r2SCAN+rVV10 run on Li2SiTe3 [Cmc21] finished: V/N = 29 Å³/atom
r²SCAN run on monoclinic NaBa2VO5 [Cc], O_i center finished: binding energy E_b of one inserted O atom = 0.66 eV, volume change on inserting one O atom = 3.3 Å3, net spin moment change of the simulation cell after inserting one oxygen atom = 0.00 Bohr magnetons
Our DFT code (rVV10) run on Zr-CHA (silica framework with 2 Ge) finished: E_bind(CH3CN) = 113 kJ mol⁻¹, density ρ = 1.78 g/cm3, maximum diameter of a sphere that can diffuse through = 3.6 Å
r2SCAN+rVV10 run on rhombohedral TlYTe2 [R-3m] finished: E_f = -1.2 eV atom⁻¹
PET-MAD run on hexagonal Mo4TcP5(10-13) slab [P-6m2] finished: energy of the N2 dissociation transition state, optimised and evaluated with a machine-learned interatomic potential = 0.70 eV, adsorption energy of intact N2 from a machine-learned potential, with geometries optimized by the same potential = -1.31 eV, E_ads(dissociated N2, adjacent fragments, MLIP//MLIP) = -0.41 eV
PET-MAD (on structures that it relaxed, not DFT) run on La2Ir2Ga [Cmce], (010) surface finished: N2 dissociation barrier starting from the gas-phase molecule, with energies and relaxed structures from a machine-learned interatomic potential = 0.49 eV, activation energy for N2* dissociation (ML potential energies and geometries) = 1.40 eV
r²SCAN run on Ca4LaO5 [I4/m] finished: E_f = -3.1 eV atom⁻¹
r²SCAN run on half-Heusler ZrCoBi finished: calculated energy band gap = 1.1 eV
VASP (PBEsol) run on B-doped Co Σ5(210) GB (2 dopant atoms) finished: grain boundary formation energy = -0.566 J/m^2, segregation energy E_seg = -1.75 eV per solute, GB excess volume = 0.475 Å
r²SCAN run on hexagonal Hf4CS(10-12) slab [P63/mmc] finished: γ_surf = 2.1 J/m^2
r²SCAN run on orthorhombic La2Rh3Si5 [Ibam] finished: V/N = 18 Å³/atom
r²SCAN run on ThScGe4 [Amm2], (102) surface finished: γ_surf = 1.0 J/m^2